DFT-HSE06 run on BaCaHgP2 (Cmc21) finished: CBM effective mass = 0.19 mₑ
DFT-PBEsol run on Sc4InAl2N7 (R-3m), at 1.5 GPa finished: volume per atom = 11 Å3/atom
mBEEF run on Na2PdNiO4 (P2/m), spins parallel finished: net magnetization = 0.2 μB per atom
rev-vdW-DF2 run on arsenic pentoxide (As₂O₅) (P6₃/mmc) (remark: doubtful) finished: directionally averaged hole effective mass (harmonic mean) = 1.880 mₑ
vdW-DF2 run on bismuth bromide (BiBr₃) (P2₁/c), +1% uniaxial strain along [010] (remark: doubtful) finished: directionally averaged hole effective mass (harmonic mean) = 2.389 mₑ
DFT-r2SCAN run on In₂Ga₂BAs₅ (R3m), -3% biaxial strain in the (0001) plane finished: perpendicular strain ε⊥ along the (0001) normal = 1.450 %
DFT-HSE06 run on Hf9Ni11 (I4/m), at 6 GPa finished: volume per atom = 15 Å3/atom
DFT-PBEsol run on Pb₃GeO (Pm-3m) (remark: doubtful) finished: density of states N(E) averaged over approximately EF ± 0.2 eV = 0.266 states/eV per atom
MACE-MPA-0+D3(BJ) (machine-learned potential) run on ε-indium monoselenide (P-6m2), +2.4% uniaxial strain along [11-20] finished: total energy per atom referenced to zero strain = 2.781 meV atom⁻¹, σ (uniaxial, tension positive) = 1.204 GPa
DFT-r2SCAN run on Sc2SbSe (R-3m), -2.4% biaxial strain in the (11-20) plane finished: density of states N(E) averaged over approximately EF ± 0.2 eV = 0.467 states/eV per atom, average vF = 5.087 10⁵ m/s, total energy per atom referenced to zero strain = 13.04 meV atom⁻¹, mean in-plane stress σ∥ (positive = tensile) = -3.965 GPa
DFT (LDA) run on SnSi₈C (R3m) finished: volume per atom = 19 Å3/atom
DFT-HSE06 run on C₁₄H₂₆NiO₆ (P-1) (remark: doubtful) finished: directionally averaged hole effective mass (harmonic mean) = 4.694 mₑ
DFT-PBEsol run on Fe₅PtCoNi₃ (P4mm), +1.6% biaxial strain in the (001) plane finished: volume per atom = 12 Å3/atom
TASK run on TiIrSi (Pnma), at 15 GPa finished: optical reflectivity at a wavelength of 589 nm = 52.46 %, refractive index at 589 nm = 3.760, optical constant k at λ = 589 nm = 2.997, refractive index at 193 nm = 2.024, optical constant k at λ = 193 nm = 2.208
DFT-PBEsol run on WCo2Ni (P4/mmm), +2.4% uniaxial strain along [001] finished: calculated energy band gap = 0.0 eV
DFT-r2SCAN run on VIn3O6 (R3), spins alternating (0001) planes (remark: doubtful: it includes the strain energy of another functional's geometry) finished: ΔE with respect to the FM-initialized state = -5.08 meV per V atom
HSE06+D3 run on C₁₄H₄S₁₂ (P2₁), -2.4% uniaxial strain along [100] finished: d_max from S to its first coordination shell = 1.752 Å
GW (G₀W₀@HSE06) run on CuCdHgGaS₄ (I-4) finished: calculated energy band gap = 1.4 eV
GLLB-SC run on NaCdI₃ (R-3), +1% biaxial strain in the (0001) plane finished: CBM effective mass = 0.36 mₑ
DFT-PBEsol run on TiMn₂Mg (P4/mmm) (remark: doubtful) finished: density = 5.418 g/cm³, average nearest-neighbor distance ⟨dNN⟩ = 2.628 Å, unit-cell edge length a = 4.217 Å, length of lattice vector c = 3.137 Å, mean distance between the magnesium site and the 8 closest atoms = 2.628 Å
MACE-MPA-0 (machine-learned potential) run on Zn₂SnMg₂Se₅ (I4mm) finished: formation energy = -0.7 eV atom⁻¹
r2SCAN+SOC run on KBaTa₂O₆ (Fm-3m) finished: density of states N(E) averaged over approximately EF ± 0.2 eV = 0.166 states/eV per atom
AFQMC run on zinc-blende magnesium sulfide finished: bulk modulus B = 62 GPa [experiment: MgS (Fm-3m): bulk modulus 78.9 GPa]
DFT-r2SCAN run on Fe2TeO6 (P42/mnm) finished: calculated energy band gap = 0.5 eV
MACE-MPA-0 (machine-learned potential) run on ScGaTa₂O₈ (Cm) finished: bulk modulus B = 159 GPa
DFT-HSE06 run on Ga4BAs2Sb3 (Imm2) finished: calculated energy band gap = 0.9 eV
DFT-r2SCAN run on V₂Mn (I4/mmm) finished: density = 7.157 g/cm³, average nearest-neighbor distance ⟨dNN⟩ = 2.474 Å, unit-cell edge length a = 2.874 Å, length of lattice vector c = 8.811 Å, mean distance between the vanadium site and the 14 closest atoms = 2.679 Å
DFT-PBEsol run on CoPtPdNi5 (P4/mmm), +0.5% uniaxial strain along [110] finished: volume per atom = 12 Å3/atom
r2SCAN+rVV10 run on Mo₂VReTe₈ (Imm2), -1% biaxial strain in the (010) plane finished: unit-cell edge length a = 3.499 Å, unit cell dimension b = 28.44 Å, length of lattice vector c = 6.074 Å, density = 7.968 g/cm³, average nearest-neighbor distance ⟨dNN⟩ = 2.694 Å, shortest Re–neighbor distance in the first coordination shell = 2.679 Å
HSE06+D3 run on CaAgTeBr (R-3m) finished: CBM effective mass = 0.26 mₑ
DFT-r2SCAN run on Pd4Cu3Sn2 (C2/m), +2% biaxial strain in the (100) plane finished: volume per atom = 15 Å3/atom
PET-OMat-S (machine-learned potential) run on Ti₃RuRh₂ (P4/mmm) finished: formation energy = -0.7 eV atom⁻¹